harmonic transition-state theory on rev-vdW-DF2 run on conversion of adsorbed CH2C(O)CHC(CH2)O and adsorbed oxygen into adsorbed CH2C(O)CHC(CH)O and adsorbed OH on Mo(321) (remark: this method missed its lab check on barriers) finished: lg(kf/s⁻¹) at 200 °C, site-normalised, unit coverages = 0.8, lg(kf/s⁻¹) at 300 °C, site-normalised, unit coverages = 3.0, lg(kf/s⁻¹) at 400 °C, site-normalised, unit coverages = 4.5, lg(k_rev/s⁻¹) at 300 °C, site-normalised, unit coverages = 2.9
harmonic transition-state theory on RPBE//rev-vdW-DF2 run on dissociation of adsorbed NH2NH into adsorbed NHNH and H on F-precovered Ru(0001) (9.8 F atoms per nm²), surface cell area 1.02 nm² finished: log10(kf/s⁻¹) at 200 °C = -4.8, log10(kf/s⁻¹) at 300 °C = -1.5, log10(kf/s⁻¹) at 400 °C = 0.8, lg(k_rev/s⁻¹) at 300 °C, site-normalised, unit coverages = 6.1
harmonic transition-state theory on RPBE//rev-vdW-DF2 run on reaction Rh(cyclo[CH2CH2CHCHCH2CHCHCH])(EtCp)* → Rh(EtCp)* + cyclo[CH2CH2CHCHCH2CHCHCH]* on Rh(211) (remark: close to its periodic image, so may depend on the cell's size; the barrier may be far too high, as the path may not begin at the reactant's lowest pose) finished: log10(kf/s⁻¹) at 200 °C = 6.0, log10(kf/s⁻¹) at 300 °C = 7.3, log10(kf/s⁻¹) at 400 °C = 8.2, lg(k_rev/s⁻¹) at 300 °C, site-normalised, unit coverages = -6.1